Calculated properties

When La2Pd4P3 in I-4m2 is calculated with MACE-MPA-0 (machine-learned potential), the lowest zone-center optical phonon frequency (negative if imaginary) is 56.87 cm-1.